First-principles data

The etch step F2(g) → F (on the site's own Si and its neighbour Si) + F (on the site's own Si), with the surface's Si-Si parted (the first reaction of F2 near the Si-Si back bond of (*Si)(*SiF)SiF2; once the site has reacted with 1 F2) on F-terminated Si(110) (one F per surface Si atom) (simulation box with 1.25 nm² in-plane area) was studied in r2SCAN+rVV10 (remark: its k-points omit Γ, so the gap may be too wide), where its theoretical gap of the thin slab with its surface states (before the step) equals 2.02 eV, its theoretical gap of the thin slab with its surface states (at the transition state) equals 0.76 eV and its theoretical gap of the thin slab with its surface states (with the products adsorbed) equals 1.99 eV.
Within HSE06-D3(BJ)//r2SCAN+rVV10, the etch step (*O)2SiF2 + HF(g) + NH3(g) → (*O)SiF3 + *OH + NH3(g) (HF breaking the Si-O back bond, with NH3 as the proton's relay; once the site has reacted with 1 HF) on a-SiO₂ (1.4 free OH nm⁻²) (Si site with initial bond lengths Si-F 1.58, 1.58 Å and Si-O 1.59, 1.60 Å, breaking the 1.60 Å bond, 1.45 nm² cell) (remark: one patch of a glass that a learned potential made; one site of one small amorphous model; the surface is metastable, as it has a lower form) is found to have a theoretical gap of the thin slab with its surface states (before the step) of 7.01 eV, a highest occupied level of the slab (before the step, relative to vacuum) of -9.08 eV, a lowest unoccupied level of the slab (before the step, relative to vacuum) of -2.07 eV, a theoretical gap of the thin slab with its surface states (after the step, with any gaseous product gone) of 7.09 eV, a highest occupied level of the slab (after the step, with any gaseous product gone, relative to vacuum) of -9.08 eV and a lowest unoccupied level of the slab (after the step, with any gaseous product gone, relative to vacuum) of -1.99 eV.
Within HSE06-D3(BJ)//r2SCAN+rVV10, the reaction N-Zr(NMe2)3* + N2H4 → N-Zr(NMe2)2(NHNH2)* + HNMe2 (co-reactant's ligand exchange; following N-H* + Zr(NMe2)4 → N-Zr(NMe2)3* + HNMe2; the grafted Zr is bonded to one NH and one NH2 of the surface) on β-Si₃N₄(0001) (NH₂: 6.0/nm², NH: 6.0/nm²) (simulation box cross-sectional area: 1.50 nm2) is found to have a theoretical gap of the thin slab with its surface states (before the step) of 3.81 eV, a highest occupied level of the slab (before the step, relative to vacuum) of -4.87 eV, a lowest unoccupied level of the slab (before the step, relative to vacuum) of -1.07 eV, a theoretical gap of the thin slab with its surface states (at the transition state) of 3.87 eV, a theoretical gap of the thin slab with its surface states (after the step, with any gaseous product gone) of 3.74 eV and a highest occupied level of the slab (after the step, with any gaseous product gone, relative to vacuum) of -4.79 eV.
The etch step (*Ge)2(*GeH)Si(OH) + HCl(g) → (*Ge)(*GeH)SiCl(OH) + *GeH (HCl breaking the Si-Ge back bond) on OH/H-terminated Si₀.₅Ge₀.₅(100) (OH on Si and H on Ge in each dimer, alternating sides of the row) (site: Si, initial bonds: O 1.66 Å, Ge 2.38 Å, Ge 2.39 Å, Ge 2.46 Å, bond broken: 2.39 Å, cell area: 1.22 nm²) was studied in HSE06-D3(BJ)//r2SCAN+rVV10 (remark: its k-points omit Γ, so the gap may be too wide; one random arrangement of the alloy), where its theoretical gap of the thin slab with its surface states (before the step) equals 1.89 eV, its highest occupied level of the slab (before the step, relative to vacuum) equals -4.99 eV, its lowest unoccupied level of the slab (before the step, relative to vacuum) equals -3.10 eV, its theoretical gap of the thin slab with its surface states (after the step, with any gaseous product gone) equals 2.00 eV, its highest occupied level of the slab (after the step, with any gaseous product gone, relative to vacuum) equals -5.31 eV and its lowest unoccupied level of the slab (after the step, with any gaseous product gone, relative to vacuum) equals -3.31 eV.